Calculated properties

| Compound | Symmetry | Functional | Convex hull distance ΔE_hull [meV/atom] | Cohesive energy per atom [eV per atom] | Density [g/cc] | DFT+SOC formation energy [eV per atom] |
|---|---|---|---|---|---|---|
| Bi2CdMgBa | P3m1 | r2SCAN+rVV10 | 0.0 | 2.76 | 6.79 | -0.652 |